pyrophanite (MnTiO₃) (space group R3̄); derived from Berry phases for the Born charges (r²SCAN+U); largest principal component of the Born dynamical charge on titanium 5.72 e